Calculated properties

r2SCAN+U gives rhombohedral NaLi2NpCl6 [R3] an abs(m_spin) on Np (SOC) of 3.57 μB and a total spin mag. moment incl. SO coupling of 3.88 μB per formula unit.

r2SCAN+rVV10 gives C10H7BrClNO [P-1] a bulk modulus B_0 of 12 GPa.

r2SCAN+rVV10 gives Gd(OH)2I [P21/m] an average QTAIM atomic volume of Gd of 15.2 Å^3, an average QTAIM atomic volume of O of 13.8 Å^3, an average QTAIM atomic volume of H of 2.4 Å^3 and an average QTAIM atomic volume of I of 38.3 Å^3.

r2SCAN meta-GGA predicts that La2CuGe6 [Amm2] has an electric field gradient (EFG) V_zz at copper nuclei of -1.26 ×10²¹ V/m², an asymmetry parameter η of the Cu EFG tensor of 0.54, a Cu NQCC (absolute value) of 6.72 MHz and a highest NQR transition frequency for Cu of 3.52 MHz.